DFT results

formula, space group, case, theory, remark, result
fluorite-type PtSn2, "Fm-3m, no. 225", -, MACE-MPA-0 (machine-learned potential), -, lowest optical phonon at the zone centre (negative if imaginary) 108.9 cm⁻¹
NaBaP, P4/nmm, -, PET-OMat-S (machine-learned potential), -, lowest optical phonon at the zone centre (negative if imaginary) 68.95 cm⁻¹; mean lattice thermal conductivity at 300 K 1.680 W/(m K); lattice thermal conductivity across the c axis at 300 K 1.898 W/(m K); lattice thermal conductivity along the c axis at 300 K 1.243 W/(m K); mean lattice thermal conductivity at 300 K with a single isotope of each element 1.683 W/(m K)
orthorhombic TiHfGaAl, "Pmmm, no. 47", constrained to the TiNbGaAl lattice, r2SCAN, -, lowest optical phonon at the zone centre (negative if imaginary) 159.9 cm⁻¹
rhombohedral BaSbO3, "R-3, no. 148", ε_biax = -0.75% in the (11-20) plane, HSE06, -, lowest optical phonon at the zone centre (negative if imaginary) 36.76 cm⁻¹
B2 RuAl, Pm-3m, +0.75% biaxial strain in the (110) plane, r2SCAN, -, lowest optical phonon at the zone centre (negative if imaginary) 308.4 cm⁻¹
B2 MnPd, "Pm-3m, no. 221", ε_biax = -2.4% in the (001) plane, MACE-MPA-0 (machine-learned potential), not the ground state, lowest optical phonon at the zone centre (negative if imaginary) 178.8 cm⁻¹
tetragonal Li2TlAlSe4, "I-4, no. 82", ε_biax = -1% in the (001) plane, PBEsol, -, lowest optical phonon at the zone centre (negative if imaginary) 53.05 cm⁻¹; mean electronic relative permittivity 6.696; long-wavelength refractive index (mean over directions) 2.588
tetragonal Ir2MnAl, "P4/mmm, no. 123", -, PET-OMat-S (machine-learned potential), -, lowest optical phonon at the zone centre (negative if imaginary) 106.6 cm⁻¹
monoclinic RbSbO2, "C2/c, no. 15", -, r2SCAN, -, lowest optical phonon at the zone centre (negative if imaginary) 58.89 cm⁻¹; mean electronic relative permittivity 3.390; long-wavelength refractive index (mean over directions) 1.841
trigonal Hg4SiGe3Te4, "P3m1, no. 156", ε_biax = -1.5% in the (0001) plane, r2SCAN, -, lowest optical phonon at the zone centre (negative if imaginary) 35.40 cm⁻¹
Au2In, Cmcm, -, HSE12, -, lowest optical phonon at the zone centre (negative if imaginary) -34.12 cm⁻¹
rhombohedral CdAl4As4S, "R3m, no. 160", -, PBEsol, -, lowest optical phonon at the zone centre (negative if imaginary) 39.76 cm⁻¹; mean electronic relative permittivity 8.888; long-wavelength refractive index (mean over directions) 2.981